1. amorphous SiO₂ with a surface OH density of 4.1 nm⁻², O atom (in a molecule with no bond to the surface; bonded to C; one of 6 alike) of intact adsorbed Mo(CO)6, coverage 0.69 per nm²: PBEsol ΔSCF on r2SCAN+rVV10 geometries (remark: not checked against measurements; one small patch, and a learned potential made the glass; the surface is metastable, as it has a lower form) core-level O 1s binding-energy shift (relative to O bonded to C in gaseous hexacarbonylmolybdenum) -0.63 eV
2. OH-terminated amorphous HfO₂ (6.7 OH nm⁻²), full inhibitor layer of imidazole (bound by imidazole + OH* → C3H3N2* + H2O), 1.19 nm² cell, 3.3 molecules per nm²: ωB97M-V//r2SCAN+rVV10 (remark: r2SCAN+rVV10 missed its lab check on layers' densities and losses; one patch of a glass that a learned potential made; the full layer is unfavourable at 200 °C and 100 Pa) layer-averaged reaction energy per molecule 0.18 eV, reaction energy of putting back the most weakly held molecule 0.38 eV
3. undercoordinated Si atom with three O neighbours near the interface in model 2 of SiO₂ on Si(001), 2.6 Å into the amorphous SiO2 from interface 1: hybrid DFT (HSE06) (remark: one site in one model; its depth differs with its charge; this method missed its lab check) effective electron correlation energy, U_eff, of the defect in charge state 0 1.49 eV
4. diamond cubic Si, magnesium in an interstitial position, net spin 1 μB at charge +1 and 0 μB at charge 0: hybrid DFT (HSE06) (remark: depends on the cell's size; such values missed their lab check) FWHM at 0 K of the luminescence from hole capture by a centre of charge 0 0.02 eV
5. reaction Ru(PhEt)(chd)* → Ru(chd)* + PhEt* on Ru(0001) precovered with 1.3 PhEt per nm², 1.59 nm² cell, PhEt: ethylbenzene, chd: 1,3-cyclohexadiene: r2SCAN+rVV10//rev-vdW-DF2 (remark: the same calculation in rev-vdW-DF2 missed its lab check on clean surfaces' barriers; any barrier to entering the layer is left out; the saddle is mainly another motion than the bond's breaking) ETS relative to the gas-phase reactant -0.45 eV
6. amorphous phase of In-Ga-Zn-O with 3:1:1 cation stoichiometry, In atom (bonded to 5 O and 1 H; to 6 O without the defect; 2.03 Å from the defect) at an O vacancy holding two H (charge +2; as one H on metal and a hydroxyl; the missing O was bonded to 3 In and 1 Ga; nearest metals Ga at 1.7 Å, In at 2.3 Å, In at 2.6 Å, In at 2.9 Å and In at 3.3 Å): HSE06 on r2SCAN geometries (remark: such values missed their lab check, which had only other elements; a learned potential made the glass) ¹¹⁵In NQCC (C_Q) 209 MHz
7. Al₂SiO₅ (amorphous), reaction Si-O + H2O → Si-OH + H-O of one molecule with one Si-O bond, mean over 3 typical bonds: r2SCAN+rVV10 (remark: this method missed its lab check on reaction energies; a learned potential made the glass; the search is unsure in glasses with a metal; at some sites the attacked bond doesn't fully break) energy of reaction from the separated gas molecule and glass, negative when energetically favored 0.62 eV
8. Si0.5Ge0.5(100)-(2×1), with one F on each dimer atom, etch step F(g) → F (on the site's own Si), with the surface's Ge-Si (the named bond) parted (the first reaction of F• near the Si-Ge back bond of (*Ge)2SiF2; once the site has reacted with 1 F2), at a site where one Si atom starts bonded to F at 1.58, F at 1.59, Ge at 2.37, Ge at 2.37 Å, 1.22 nm² cell: r2SCAN+rVV10 (remark: a structure isn't fully relaxed; its electronic state is in doubt; one random arrangement of the alloy) reaction ZPE change, ΔZPE_rxn (product minus separated reactants) 0.07 eV
9. gas-phase reaction SiMe3(StBu) → SiMe3 + StBu: r2SCAN-D4//PBE0-D3(BJ) (remark: not checked against measurements) enthalpy of bond dissociation at 298 K 353.6 kJ/mol
10. splitting of surface-bound AlCl into adsorbed aluminum and chlorine atoms on Ir(111): optB88-vdW//rev-vdW-DF2 (remark: this method puts whole depositions too far uphill) reaction energy at infinite separation of the adsorbed species 1.09 eV
11. Mo(110) with adsorbed MoH₂: rev-vdW-DF2 shortest Mo_ads–Mo_surf distance 2.42 angstrom, shortest H–Mo bond length between adsorbate and surface 1.88 angstrom, Mo–H bond distance in the adsorbate 1.90 angstrom
12. shorted MIM capacitor with a wurtzite AlN(0001) dielectric and Ir(110) electrodes, 8 cation planes thick, fcc Ir strained to fit the film, abrupt single-domain model, at the interface that the polarization points away from: r2SCAN+rVV10 (remark: not checked against measurements) area-normalised count of contacts from film nitrogen to electrode iridium 12.0 per nm², minimum N(film)–Ir(electrode) interatomic distance d_min 2.05 angstrom, average N(film)–Ir(electrode) contact distance 2.16 angstrom, area-normalised count of contacts from film aluminum to electrode iridium 19.2 per nm², minimum Al(film)–Ir(electrode) interatomic distance d_min 2.65 angstrom, average Al(film)–Ir(electrode) contact distance 2.96 angstrom
13. perovskite SrTiO3 with 1 Ba for Sr in 4 formula units, (001) film clamped to the lattice of SrMoO3, space group Pmm2, pseudocubic axes a ≤ b: PBEsol on r2SCAN+rVV10 geometries (remark: not checked against measurements; for one orientation of the dopants) avg. Ba Born effective charge (BEC, aa component) 2.77 e, average Born effective charge of Ba along the b axis 2.77 e, mean cc component of the Born effective charge tensor of Ba 2.71 e, avg. Sr Born effective charge (BEC, aa component) 2.59 e, average Born effective charge of Sr along the b axis 2.59 e, mean cc component of the Born effective charge tensor of Sr 2.56 e
14. aluminum monovacancy on the mixed aluminum–zirconium termination of CrB-type ZrAl(001), ideal cut: RPBE (remark: the same calculation in r2SCAN missed its lab check on pure metals' adatoms; this ideal face wouldn't be stable in equilibrium) Em (∥ [100]) 0.86 eV, activation energy for diffusion along [100] (formation + migration), stoichiometric crystal at 300 °C 1.44 eV
15. a-InGaZnO₄, In atom (bonded to 6 O; 3.90 Å from the defect) at an O vacancy holding two H (charge 0; as two H on metals; the missing O was bonded to 1 Ga and 3 Zn; nearest metals Zn at 1.7 Å, Zn at 1.9 Å, Zn at 2.5 Å, Ga at 3.1 Å and In at 3.4 Å): DFT (r2SCAN) (remark: not checked against measurements; a learned potential made the glass; with the core hole its sign may differ) initial-state In 1s binding energy relative to the average for indium in the defect-free film -0.24 eV, In 1s binding energy shift without final-state effects, relative to the same atom in the absence of the defect -0.18 eV
16. β-Ga2O3 [C2/m], Cu on Ga's site, in its lowest form at each charge: DD-r2SCAN (remark: the supercell may bias an open shell's anisotropy; not checked against measurements) slope of defect formation energy vs. (001) biaxial tensile strain, charge state +1, Fermi level at VBM -36 meV/%, ∂E_form/∂ε for [100] uniaxial loading with free lateral relaxation, tensile strain positive, charge +1, Fermi energy at the VBM -21 meV/%